Simulation summary

Formula & Case & Method & Remark & Result \\
\hline
bare Ru(0001) slab & reaction Hf(MeCp)2Me(OMe) → Hf(MeCp)2(OMe)* + Me* (Hf(MeCp)2Me(OMe) = methoxo(methyl)bis(methylcyclopentadienyl)hafnium) at a full inhibitor layer of trimethoxy(propyl)silane (bound by Si(nPr)(OMe)3 → SiC6H15O3* + ½ H2; 1.9 per nm²), supercell area 1.57 nm², p$_{gas}$ = 10 Pa & transition-state theory on rev-vdW-DF2//r²SCAN+rVV10 & not checked against measurements; an unconfirmed saddle; with estimated vibrations & log10 of the rate constant of the reaction from the adsorbed state in s⁻¹ (250 °C) -10.3 \\
additional H atom in a-Ru$_{50}$Ta$_{50}$ & one supercell, highest-energy transition state of the easiest percolating path, with Ta atoms at 1.83, 1.85 and 1.88 Å, ZPE not included & r2SCAN & this method missed its lab check on diffusion barriers; for H in metallic glasses such barriers are mostly above the measured ones; a learned potential made the glass & activation energy of permeation (per atom, from H2 gas) 0.31 eV; activation energy of diffusion 0.62 eV \\
a single Cu adatom on Mo(110) & - & PBEsol & the same calculation in r2SCAN+rVV10 missed its lab check on barriers & hopping diffusion barrier in the easiest direction 0.268 eV \\
gas-phase silyl group transfer between GeCl$_4$ and SiH$_4$ producing GeCl$_3$SiH$_3$ and HCl & - & CCSD(T)//ωB97X-D3(BJ) & not checked against measurements & reaction enthalpy at 298 K 34.0 kJ/mol \\